Simulation summary

The (11-2) surface of Ca3MoO6 in P21/c was studied in DFT-r2SCAN, where its surface energy equals 1.06 J/m². ordered Mg0.25Zn0.75O in R3m, No. 160 was studied in DFT-HSE06, where its energy of formation equals -1.82 eV per atom. Within DFT-r2SCAN, Mg2FeIr2 in C2/m, No. 12 is found to have a net moment of 0.00 μB per atom. HgSO4 (mercuric sulfate) in Pmn21, No. 31 was studied in r2SCAN+rVV10, where its shear modulus equals 22 GPa and its Young's modulus equals 61 GPa. The (001) surface of Cs7Zn12InSe16 in P1 was studied in r2SCAN+rVV10, where its surface energy equals 0.37 J/m². Within DFT-r2SCAN, Rb3PbLa4Ta5O21 in P21/m, No. 11 is found to have a calculated least direct gap of 4.13 eV. Within DFT-r2SCAN, BaMgSb in P4/nmm, No. 129 is found to have a net moment of 0.31 μB per atom. Pb3HgRu4O14 in Pmna, No. 53 was studied in DFT-r2SCAN (remark: the magnetic order is undecided), where its largest atomic moment equals 1.11 μB, its magnetisation equals 0.01 T and its size of the spin polarisation at Fermi level equals 7 %. NaAgSnTe2 in Pnma was studied in r2SCAN+rVV10, where its calculated least direct gap equals 1.23 eV. Within r2SCAN+rVV10, the (11-20) surface of (COS)(CO2)7 in R3 is found to have a surface energy of 0.11 J/m². Within DFT-HSE06, NaLuSiO4 in Pnma is found to have a calculated band gap of 6.12 eV. Within r2SCAN+rVV10, Cu4NiPt4IrTe11I4 in C2/m is found to have a bulk modulus of 37 GPa.